| Formula | Space group | System | Theory | Formation energy from the elements [eV/atom] | measured |
|---|---|---|---|---|---|
| Mg2Ga2Se5 | Imm2 | - | r2SCAN | -1.01 | - |
| TcO3 | P4/nmm | - | r2SCAN | -1.45 | - |
| Al2 Ga2 K1 | I4/mmm, #139 | - | r2SCAN | -0.15 | - |
| C3 Rb1 | P-3m1, #164 | - | r2SCAN | -0.03 | - |
| double perovskite Ba2LuTaO6 | - | - | r2SCAN | -3.49 | - |
| Al1 Re2 Si1 | P2_1, #4 | - | r2SCAN | -0.23 | - |
| Ca1 In3 Pd4 | Im-3m, #229 | - | PBE | -0.57 | - |
| H1 Li2 N1 | P2_1/m, #11 | - | r2SCAN | -0.56 | H1 Li2 N1 (cubic): formation enthalpy = -221 kJ/mol (298 K) |
| ThAl2C2 | P63/mmc | - | vdW-DF3-opt2 | -0.31 | - |
| LiAg2AlF6 | Fm-3m | - | r2SCAN | -2.68 | - |
| Y3RuAs2 | P-3m1 | - | r2SCAN | -1.02 | - |
| ThGeTeO7 | R3m | no spin | r2SCAN | -1.98 | - |
| Ac2 Cu1 Rb1 Se3 Te1 | Cmcm, #63 | - | r2SCAN | -1.73 | - |
| Hf2 O8 Ta1 Y1 | P2/c, #13 | - | r2SCAN | -3.62 | - |
| Tl2CuIn3Se6 | R3m | - | r2SCAN | -0.58 | - |
| Ni2PtGe | I4/mcm | - | r2SCAN | -0.28 | - |